DFT results

crystal; space group; case; functional; elastic strain energy [meV per atom]; average in-plane stress (σ_xx + σ_yy)/2 (tensile > 0) [GPa]
Zn6S5Se; No. 156; -3% biaxial strain in the (0001) plane; Stillinger-Weber (force field); 16.26; -5.025
K2TaVO6; No. 38; -0.75% biaxial strain in the (001) plane; PET-OMAD-S (machine-learned potential); 1.339; -2.355